Computed values

[DFT-r2SCAN] tantalum disilicide in P6222, point defect H_i, energetically preferred site, H with 2 Si and 2 Ta neighbors: H vibrational energy ħω (lowest of three modes, frozen host lattice) = 88 meV, H vibrational energy ħω (middle of three modes, frozen host lattice) = 137 meV, highest of the three localised-mode energies of hydrogen (frozen host) = 179 meV